DFT results

Calculations on the (101) surface of tetragonal ordered Ba$_2$As$_{0.5}$P$_{0.5}$ (P4/mmm, No. 123) (8.8 Å film) with r2SCAN+D3(BJ) yield an electron affinity (EA) of 1.83 eV.
With DFT (PBEsol), we obtain for the (001) surface of orthorhombic CsAgSe$_4$ (P2$_1$2$_1$2$_1$, No. 19) (13.9 Å film) an electron affinity (EA) of 2.81 eV.
Calculations on a neutral tin antisite on the titanium site in a sheet of ZrTiSnS$_6$ (36-atom cell) with DFT (PBEsol) yield an electron affinity (EA) of 5.83 eV.
With hybrid DFT (HSE06), we obtain for the (0001) surface of CdO (P63/m) (5.6 Å film) an electron affinity (EA) of 4.00 eV.
With HISS, we obtain for the (10$\bar{1}$1) surface of trigonal SrAg$_2$Te$_2$ (P$\bar{3}$m1, No. 164) (10.6 Å film) an electron affinity (EA) of 2.72 eV.
Calculations on the (100) surface of In2AlAsSb2 (I-4m2) (4.4 Å film) with DFT (PBEsol) yield an electron affinity (EA) of 3.94 eV.
With HSE12s, we obtain for a (001) film of CdHfF6 (about 8 Å thick, with Cl for the outermost F) an electron affinity (EA) of 3.98 eV.
Calculations on the (100) surface of orthorhombic ordered In$_{0.5}$Ga$_{0.5}$N (Pmc2$_1$, No. 26) (8.3 Å film) with HSE12 yield an electron affinity (EA) of 4.06 eV.
Calculations on a sheet of UO2F2 (R-3m) (3 layers) with LDA+SOC yield an electron affinity (EA) of 7.05 eV.
Calculations on the (010) surface of orthorhombic CaZrO$_3$ (Cmcm, No. 63) (15.5 Å film) with DFT (r2SCAN) yield an electron affinity (EA) of 0.99 eV.
Calculations on the (001) surface of scheelite-type ScVO4 (I41/a) (5.3 Å film) with r2SCAN+D3(BJ)-ATM yield an electron affinity (EA) of 4.84 eV.
Calculations on the (010) surface of Ga4N2PAs (Cm) (3.5 Å film) with DFT (LDA) yield an electron affinity (EA) of 3.37 eV.
Calculations on the (11$\bar{2}$0) surface of rhombohedral Cd$_2$HgO$_3$ (R$\bar{3}$m, No. 166) (3.4 Å film) with DFT (r2SCAN) yield an electron affinity (EA) of 4.07 eV.
With rMS-RPBEl, we obtain for the (100) surface of Ag2S (P212121) (8.8 Å film) an electron affinity (EA) of 3.78 eV. Measurements on Ag2S (P21/c) find an electron affinity of 3.66 eV.
With hybrid DFT (HSE06), we obtain for the (100) surface of tetragonal SrCaGe (P4/nmm, No. 129) (12.2 Å film) an electron affinity (EA) of 2.60 eV.
With DFT (r2SCAN), we obtain for the (010) surface of monoclinic BaC$_2$ (C2/c, No. 15) (4.7 Å film) an electron affinity (EA) of 1.12 eV.
Calculations on a sheet of trigonal MnCr$_2$O$_8$ (P$\bar{3}$, No. 147) (1 layer) with HISS yield an electron affinity (EA) of 7.05 eV.
Calculations on the (010) surface of Mg2Ta2O7 (P-1) (5.1 Å film) with DFT (r2SCAN) yield an electron affinity (EA) of 2.60 eV.
Calculations on the (11-20) surface of KLiTlSb (R3m) (9.4 Å film) with DFT (PBEsol) yield an electron affinity (EA) of 3.09 eV.
With mTASK, we obtain for the (110) surface of pyrite-type ZnO$_2$ (6.9 Å film) an electron affinity (EA) of 2.32 eV.
Calculations on a (100) film of Cd$_2$HgTe$_3$ (about 14 Å thick ({11-20} on the underlying hexagonal axes), with Se for the outermost Te) with PBEsol+D3(BJ)-ATM yield an electron affinity (EA) of 4.51 eV.
Calculations on the (11$\bar{2}$0) surface of hexagonal ZnTe (P6$_4$22, No. 181) (11.4 Å film) with DFT (r2SCAN) yield an electron affinity (EA) of 4.28 eV. Experiment gives ZnTe (zincblende, F-43m) an electron affinity of 3.53 eV.
Calculations on a (001) film of CaMgF$_4$ (about 8 Å thick (on the ordered crystal's own axes), with H for the outermost F) with DFT (r2SCAN) yield an electron affinity (EA) of 0.62 eV.
Calculations on the (110) surface of orthorhombic Sr$_2$OTe (Cmcm, No. 63) (16.2 Å film) with DFT (PBEsol) yield an electron affinity (EA) of 2.62 eV.
With hybrid DFT (HSE06), we obtain for the (010) surface of monoclinic SrAuSbSe$_3$ (P2$_1$/m, No. 11) (8.0 Å film) an electron affinity (EA) of 3.85 eV.
Calculations on the (11$\bar{2}$0) surface of trigonal Pb$_2$SnSTe$_2$ (P$\bar{3}$m1, No. 164) (4.4 Å film) with vdW-DF2 yield an electron affinity (EA) of 3.49 eV.
Calculations on the (100) surface of Li2ZrO3 (Cmmm) (8.4 Å film) with hybrid DFT (HSE06) yield an electron affinity (EA) of 1.07 eV.
Calculations on a sheet of monoclinic ordered WS$_{0.5}$Te$_{1.5}$ (Pm, No. 6) (1 layer) with DFT (LDA) (remark: doubtful) yield an electron affinity (EA) of 4.87 eV.
With HISS, we obtain for the (11$\bar{2}$0) surface of trigonal Na$_2$Ta$_2$SeS$_3$ (P3m1, No. 156) (5.1 Å film) (remark: doubtful: the run may have ended in a false, metastable or unconverged electronic or spin state) an electron affinity (EA) of 3.36 eV.
Calculations on the (11$\bar{2}$0) surface of rhombohedral CsHSe (R3m, No. 160) (16.8 Å film) with HLE17 yield an electron affinity (EA) of 1.66 eV.
With DFT (PBEsol), we obtain for the (110) surface of MgCd2Te3 (Cmc21) (4.5 Å film) an electron affinity (EA) of 3.24 eV.
With TPSS, we obtain for the (11$\bar{2}$0) surface of rhombohedral Ga$_2$Al$_3$As$_2$Sb$_3$ (R3m, No. 160) (8.4 Å film) an electron affinity (EA) of 4.02 eV.